1. baddeleyite-type hafnium(IV) oxide, sulfur atom occupying an oxygen lattice site adjacent to a zirconium atom occupying a hafnium lattice site, charge +1, spin 1/2, on the O site with 3 Hf at a mean 2.08 Å, about C1 symmetry, nucleus: Hf with 6 O at 2.06 to 2.18 Å and 1 S at 2.44 Å, 2.44 Å from the atom with the most spin: r2SCAN on HSE06 geometries (remark: this charge is never the stable one; the isotropic part lacks core polarization) isotropic hyperfine coupling constant of ¹⁷⁷Hf -16.5 MHz, ¹⁷⁷Hf anisotropic hyperfine parameter b (A∥ = a + 2b) -0.86 MHz